First-principles data

[r2SCAN + T-matrix and Boltzmann transport] 3C-SiC in F-43m, interstitial As, charge +1, 2 unpaired electrons, no free-carrier scattering (remark: this method missed its lab check on dopants that give free carriers; the defect's scattering is probably a little low; leaves out scattering by the defect's spin or reorientation; may not be converged in the phonon mesh): lattice thermal conductivity at 300 K (1e17 defects/cm³) = 500 W/(m K), lattice thermal conductivity at 300 K (1e18 defects/cm³) = 464 W/(m K), lattice thermal conductivity at 300 K (1e19 defects/cm³) = 336 W/(m K), lattice thermal conductivity at 300 K (1e20 defects/cm³) = 161 W/(m K)